* tetragonal RhCo8(100) surface [#139], slab thickness = 14.9 Å: HSE06 theoretical E_gap 0.00 eV
* tetragonal CdSn3Se4 [#123], Bi incorporated on the Sn sublattice (Bi(Sn)) (site 2 of 2), 1/12 substitution: PBEsol ΔE_sub 0.44 eV
* tetragonal NpOs2Si2(100) surface [#139], slab thickness = 6.2 Å: r²SCAN (remark: doubtful: the cell isn't fully relaxed) density of states N(E) averaged over approximately E_F ± 0.2 eV 0.785 states/eV per atom, spin polarisation in the vicinity of the Fermi level 27.55 %, largest local spin magnetic moment μ_spin 3.779 Bohr magnetons
* Si2CN4 [Pc], Pd substituting for Si, 1 in 8: WC (remark: doubtful: it includes the strain energy of another functional's geometry) ΔE_sub 7.07 eV
* hexagonal HfRh3Ge2 [#194], Nb incorporated on the Hf sublattice (Nb(Hf)), 1/6 substitution: r²SCAN density of states N(E) averaged over approximately E_F ± 0.4 eV 0.330 states/eV per atom
* tetragonal SrRuNiSi2(100) surface [#119], slab thickness = 8.0 Å: PBEsol specific surface energy 1.60 J/m^2
* hexagonal Ti4SnBiN2(11-20) surface [#187], slab thickness = 8.0 Å: r²SCAN density of states N(E) averaged over approximately E_F ± 0.2 eV 0.578 states/eV per atom
* cubic Li3BaTa4O12 [#204], neutral O monovacancy (V(O)), 40 atoms per supercell: HSE06 density of states N(E) averaged over approximately E_F ± 0.4 eV 0.139 states/eV per atom
* rhombohedral CsLaIn2Br6 [#146], neutral In monovacancy (V(In)) (site 1 of 2), 30 atoms per supercell: PBEsol mean radial shift ⟨Δr⟩ of the defect's first neighbours (negative if inward) 0.283 Å, displacement d_max of the most displaced host atom 0.334 Å
* tetragonal Ni5AlSe2 [#139], nanosheet, 1L: LDA (remark: doubtful: it includes the strain energy of another functional's geometry) E_f -0.40 eV/atom
* tetragonal BaPdP(100) surface [#109], slab thickness = 8.7 Å: r2SCAN+SOC specific surface energy 0.82 J/m^2
* hexagonal HfTe [#187]: r2SCAN+SOC (remark: doubtful: it includes the strain energy of another functional's geometry) E_f -0.75 eV/atom
* In2Te, slab model of the (100) surface, ca. 9 Å thick, outermost indium exchanged for gold: HSEsol density of states N(E) averaged over approximately E_F ± 0.2 eV 0.464 states/eV per atom
* Ti2MnIr2NiAl2 [P-4m2], Pt substituting for Ir (site 1 of 2), 1 in 8: r²SCAN density of states N(E) averaged over approximately E_F ± 0.4 eV 0.373 states/eV per atom
* monoclinic Al2In3NAs3Sb [#8]: PBEsol V/N 23.7 Å3/atom
* trigonal TaNb3Co8 [#156], neutral Co antisite on the Nb site (Co(Nb)) (next to 12 Co and 4 Nb), 36 atoms per supercell: r²SCAN density of states N(E) averaged over approximately E_F ± 0.4 eV 1.123 states/eV per atom, spin polarisation in the vicinity of the Fermi level -23.43 %, cell spin magnetic moment 44.49 Bohr magnetons, largest local spin magnetic moment μ_spin 1.802 Bohr magnetons
* tetragonal Mg9InGa2 [#123]: HSE06 bulk modulus K 43 GPa
* orthorhombic KO2Cl [#63], P incorporated on the O sublattice (P(O)), dopant: P, 6.25%: GW (G0W0 from r2SCAN) theoretical highest occupied to lowest unoccupied eigenvalue gap 3.069 eV
* La3MoO6 [R-3], neutral Cu interstitial, 40-atom cell: AM05 (remark: not the ground state) cell spin magnetic moment 11 Bohr magnetons, largest local spin magnetic moment μ_spin 2.300 Bohr magnetons
* rhombohedral PtAgF6 [#148], Cl incorporated on the F sublattice (Cl(F)), 1/24 substitution: PBEsol density of states N(E) averaged over approximately E_F ± 0.4 eV 0.733 states/eV per atom
* YPtPdIn, slab model of the (110) surface, thickness: approx. 12 Å: HISS theoretical E_gap 0.00 eV
* Hg3Zn2Se5 [Cm], neutral Hg-on-Se antisite (site 4 of 5), 30-atom cell: r²SCAN mean radial shift ⟨Δr⟩ of the defect's first neighbours (negative if inward) 0.152 Å, displacement d_max of the most displaced host atom 1.459 Å
* monoclinic BiNbO4 [#15], Mo incorporated on the Nb sublattice (Mo(Nb)), 1/4 substitution: HSE06 (remark: doubtful) theoretical max. energy gap near E_F 1.885 eV; vs measured: undoped BiNbO4 (phase not stated): band gap 2.6 eV
* zircon (ZrSiO4): HSE06 theoretical max. energy gap near E_F 6.443 eV, theoretical highest occupied to lowest unoccupied eigenvalue gap 6.443 eV; vs measured: band gap 6.5 eV (body-centred tetragonal, approximate)